DFT results

Formula  Space group  Case  Functional  Remark  Formation energy E_f [eV]
Ru2IrSi3  P4/mmm  neutral Ir vacancy, 24-atom cell, from the pure elements  DFT-PBEsol  -  0.45
Zr2AlC  #166  neutral vacant zirconium site, 28-atom cell, from the pure elements  PET-OMAD-S (machine-learned potential)  -  5.30
Y6Si2PTe3  #12  neutral vacant tellurium site (site 1 of 2), 36-atom cell, from the pure elements  DFT-PBEsol  -  3.82
Pd6CuBi  #123  neutral antisite copper on the palladium sublattice (next to 2 Bi, 2 Cu and 8 Pd), 32-atom cell, from the pure elements  DFT-HSE06  doubtful: it includes the strain energy of another functional's geometry  -0.01